DFT results

compound; symmetry; system; method; remark; result
SrMgNi2Si2; P-3m1; -; HSE06; doubtful: it includes the strain energy of another functional's geometry; energy of formation -0.49 eV per atom
MgHg2SSe2; P3m1; -; LDA; doubtful: it includes the strain energy of another functional's geometry; energy of formation -0.51 eV per atom
SiC2N4; Pn-3m; +3% biaxial strain in the (001) plane; r2SCAN; doubtful; mean electron mass 0.77 electron masses
ZrSnSe2S2; P-4; +2.4% biaxial strain in the (110) plane, other dimensions held; GLLB-SC; -; computed smallest direct gap 2.295 eV
SrMg2NiF8; P2/m; spins up-up-down; PBEsol; -; "largest spin moment on one atom 1.653 μB; energy relative to the parallel start -0.880 meV per Ni atom"
Ti3MoRu2; P4/mmm; -; r2SCAN; -; volume 14.9 Å³ per atom
CaCe2O4; Fd-3m; -; BEEF-vdW; -; net moment 0.29 μB per atom
Mg3BN3; P4/mmm; -0.75% biaxial strain in the (100) plane; LDA; -; "energy relative to the unstrained cell 1.296 meV/atom; mean in-plane stress, positive in tension -2.571 GPa"
Nb2FeCoNi2GaAl; Pmm2; -; PBEsol; -; energy of formation -0.36 eV per atom
Sr2IrRhZn4; Amm2; on the lattice of Ca2IrRhZn4; HSE06; -; computed band gap 0.00 eV
Hf2IrGe2; P4/mbm; -; MACE-MPA-0 (machine-learned potential); without LO-TO splitting; top optical phonon 228 cm⁻¹
TaNbO5; Cm; -; HSE06; -; computed smallest direct gap 4.548 eV